Ti4RuPd in P4/mmm, tetragonal, -3% equibiaxial strain in (001)
functional: HISS
remark: doubtful: the average over energy may be far from the value at the Fermi level itself, and can even change the other way
density of states within about 0.2 eV of the Fermi level: 0.598 states/eV per atom

CuInSiTe4 in I-4, tetragonal
functional: DFT-r2SCAN
lattice constant a: 6.249 Å
lattice constant c: 11.35 Å
density: 5.371 g/cm³
mean distance to the nearest neighbour: 2.585 Å

CoGeN2 in P63/mmc
functional: DFT-HSE06
remark: without LO-TO splitting
top optical phonon: 756 cm-1

MgScIrSn in F-43m
functional: DFT (LDA)
volume: 16.9 Å³/atom